rev-vdW-DF2 run on TlI-type stannous sulfide, [010] axis strained by +1.6%, remaining dimensions unchanged finished: 50th-percentile optical transition energy = 2.519 eV, E(ε) − E(0) = 0.864 meV/atom, uniaxial tensile stress (negative in compression) = 0.810 GPa
DFT-r2SCAN run on Br12OsS2 (C2/m), using the OsSe2Br12 cell parameters finished: maximum atom-resolved spin moment = 1.294 Bohr magnetons